Formula & Space group & System & Theory & Remark & Result & measured \\
\hline
ordered Sc$_{0.8}$Al$_{0.2}$N & R-3m & Hg substitutional on Al, 1 in 4 & PBEsol & - & lattice constant a 3.148 Å; lattice constant c 38.10 Å; mean distance from the doped site to its 6 nearest neighbours 2.299 Å; change in volume per atom 2.615 % & - \\
MgCu$_{3}$(11-20) & R-3m & 8.1 Å film & PBEsol & - & mean distance to the nearest neighbour 2.477 Å; distance between the film's outermost nuclei 7.725 Å; shortest distance between two atoms 2.395 Å & - \\
Hf2NbWO8 & P1 & - & PET-MAD-S 1.6 (machine-learned potential) & - & transverse speed of sound in a polycrystal 2.981 km/s; elastic Debye temperature 446.7 K & - \\
zinc-blende Si$_{0.5}$Ge$_{0.5}$(110) & - & 4.0 Å film, hydrogen-capped & PBE & - & surface energy relative to the bulk and H2 molecules 0.221 J/m² & - \\
In2AlAs3 & I-4m2 & neutral In vacancy, 30-atom cell, from the pure elements & SevenNet-0 (machine-learned potential) & - & formation energy 1.81 eV & - \\
palladium(001) & - & 3.9 Å film & PBE & - & mean distance to the nearest neighbour 2.746 Å; distance between the film's outermost nuclei 1.910 Å; shortest distance between two atoms 2.746 Å & - \\
Y$_{2}$ScInN$_{4}$(11-20) & R-3m & 5.0 Å film & HSEsol & - & ionization potential 3.65 eV & - \\
InAlAsSb(11-20) & P3m1 & 8.5 Å film & PBEsol & - & ionization potential 4.96 eV & - \\
In$_{2}$GaSb$_{3}$ & P3m1 & neutral Sb vacancy defect (next to 1 Ga and 3 In), 24-atom cell & PBE+D3(BJ) & - & density of states within about 0.4 eV of the Fermi level 0.152 states/eV per atom & - \\
cinnabar-type mercury selenide(10-10) & - & 6.2 Å film & r²SCAN & - & surface energy 0.33 J/m² & - \\
Cd2HgSeTe2 & Imm2 & (010) surface, 4.6 Å film & LDA & - & ionization potential 5.50 eV & - \\
MnNiP & P-62m & - & AM05 & doubtful: the average over energy may be far from the value at the Fermi level itself, and can even change the other way & spin polarisation near the Fermi level -46.82 % & - \\
BiSbSTe$_{2}$ & - & As substitutional on Te (next to 3 Sb) in a sheet, 12.5% As & PBE & doubtful: the k-mesh, or the interpolation on it, may be too coarse & work function 4.76 eV & - \\
Pt3Cu & Pmmm & (110) surface, 4.5 Å film & PBE & - & mean distance to the nearest neighbour 2.719 Å; distance between the film's outermost nuclei 2.347 Å; shortest distance between two atoms 2.708 Å & - \\
HfZrO4 & Pmmn & (100) surface, 7.1 Å film & PBEsol & - & electron affinity 2.35 eV & - \\
ordered HfTe$_{1.5}$S$_{1.5}$ & - & Se substitutional on Te (site 3 of 3) in a sheet, under +1% of biaxial strain in its plane, 1 in 12 & r²SCAN & doubtful: it includes the strain energy of another functional's geometry & substitution energy -0.57 eV & - \\
PdGa$_{2}$Al$_{2}$Ge(11-20) & R3m & 4.3 Å film & PET-OMat-S (machine-learned potential) & - & surface energy 0.72 J/m² & - \\
Ga2Al3As5 & Cm & neutral As-on-Ga antisite (site 2 of 2), 30-atom cell, from the pure elements & SevenNet-0+D3(BJ) (machine-learned potential) & - & formation energy 1.41 eV & - \\
GaS & R3m & sheet, 4 layers & PBE0@PBE & - & calculated smallest direct gap 3.293 eV & bulk GaS (P63/mmc): smallest direct gap 2.8 eV (298 K, approximate one-photon absorption edge) \\
AuCr$_{2}$GaO$_{4}$ & C2/m & under -1% of biaxial strain in the (001) plane (on the ordered crystal's own axes) & PBEsol & not the ground state & lattice constant a 12.50 Å; lattice constant b 2.898 Å; lattice constant c 5.061 Å & - \\
TaTi & Pm-3m & - & EAM (force field) & - & volume 17.8 Å³ per atom & - \\
LiBSiO$_{4}$ & I-4 & neutral Si vacancy defect, 35-atom cell & PBEsol & - & mean outward shift of the defect site's first shell of neighbours 0.241 Å; largest shift of a host atom 0.256 Å & - \\
α-quartz-type carbon dioxide(0001) & - & 6.1 Å film & PBEsol & - & ionization potential 9.21 eV & - \\
ScAlB$_{2}$N$_{4}$ & P3m1 & - & LDA & - & hole mass (harmonic mean over directions) 0.750 m_e; highest zone-centre vibration of the computed cell 1162 cm⁻¹ & - \\
alpha-quartz silica(0001) & - & 5.4 Å film & PBE & doubtful: it includes the strain energy of another functional's geometry & surface energy 2.22 J/m² & SiO2 (quartz, P3121): mean surface energy 0.78 J/m² (powder) \\
molybdenum mononitride & P6$_{3}$/mmc & neutral Mo vacancy defect (site 1 of 2), 32-atom cell & r²SCAN & - & mean outward shift of the defect site's first shell of neighbours 0.050 Å; largest shift of a host atom 0.188 Å & - \\
Fe$_{2}$CoNiB$_{2}$ & Cm & - & revPBE & - & calculated band gap 0.00 eV & - \\
WMo2ReS8 & Pmm2 & neutral H interstitial, 24-atom cell & PBE+D3(BJ) & - & density of states within about 0.4 eV of the Fermi level 0.314 states/eV per atom & - \\
GdYN2 & P4/mmm & - & SevenNet-0 (machine-learned potential) & - & volume 15.2 Å³ per atom & - \\
Nb$_{3}$InN$_{4}$ & Pm-3m & - & PET-OMAD-S (machine-learned potential) & - & formation energy -0.66 eV per atom & - \\
Mg$_{2}$SO & I-42d & - & MACE-MPA-0 (machine-learned potential) & - & energy of mixing from MgO and MgS in the P42/mnm structure 157.7 meV/atom & - \\
Mg$_{2}$TiGeO$_{6}$ & R3 & - & rigid-ion Morse (force field) & - & transverse speed of sound in a polycrystal 4.436 km/s; elastic Debye temperature 678.6 K & - \\